TaC (Fm-3m, No. 225), interstitial Br (Br(i)), Br takes a site of C and pushes that atom out, under 1 bar of Br2, if no compound forms
functional: PBEsol on rescaled r²SCAN geometries
remark: not checked against measurements; the small cell strains the interstitial, raising its energy
log10 of the solubility in Br atoms per host atom (100 °C): -144.6
log10 of the solubility in Br atoms per host atom (400 °C): -82.1
log10 of the solubility in Br atoms per host atom (800 °C): -53.1